According to HISS, TaVIr2O8 (space group Immm) (-1% biaxial strain in the (001) plane) (remark: doubtful) has a V/N of 10.4 A^3/atom.
At the AM05 level, ThCr2Si2-type LaCo2P2 (space group I4/mmm) (at 6 GPa) (remark: doubtful: it relaxed to a cell whose proportions differ from the given one's by over 8%) shows a V/N of 14.2 A^3/atom.
At the hybrid DFT (HSE06) level, SnPbGe$_{4}$S$_{2}$Te$_{4}$ (space group Cm, #8) (+3% biaxial strain in (001), no Poisson relaxation) shows a frequency of the lowest Γ-point optical mode (negative values denote imaginary frequencies) of 34.07 1/cm.
According to DFT-PBEsol, CaCu2Sn (space group P4/mmm) has a ρ$_{0λ}$ averaged over transport directions of 9.042 10⁻¹⁶ Ω m², a ρλ perpendicular to the c-axis of 12.69 10⁻¹⁶ Ω m², a ρ$_{0}$ × λ (∥ c) of 5.743 10⁻¹⁶ Ω m², a Poisson's ratio (Hill) of 0.297, a polycrystalline longitudinal elastic wave velocity v$_{l}$ of 4.190 km/s and a transverse acoustic velocity v$_{T}$ in polycrystalline form of 2.251 km/s.
According to DFT-PBEsol, Mo$_{2}$Ru intermetallic (space group P$\bar{3}$m1, #164) (remark: without LO-TO splitting) has an ω$_{max}$(Γ) of 233 1/cm.
According to DFT-PBEsol, the gallium aluminum nitride GaAl$_{2}$N$_{3}$ (space group P3m1, #156) (-2% uniaxial strain parallel to [0001]) has a V/N of 10.7 A^3/atom.
According to DFT-PBEsol, the lithium thallium bromide Li$_{3}$Tl$_{2}$Br$_{5}$ (space group C2/m, #12) (-0.5% equibiaxial strain in (001)) (remark: without LO-TO splitting) has an ω$_{max}$(Γ) of 347 1/cm.
According to PBEsol on HSE06 bands + spin-orbit coupling, Be2SnPbP4 (space group I-4) has an isotropically averaged electron mobility μ$_{e}$ at room temperature of 354.8 cm²/Vs, a basal-plane component of the electron mobility tensor at room temperature of 459.8 cm²/Vs, a μ$_{n}$ (∥ c, T = 300 K) of 144.9 cm²/Vs, a hole mobility μ$_{h}$ at room temperature (averaged over directions) of 412.8 cm²/Vs, a basal-plane hole mobility at room temperature of 448.5 cm²/Vs and a μ$_{h}$,c (300 K) of 341.3 cm²/Vs.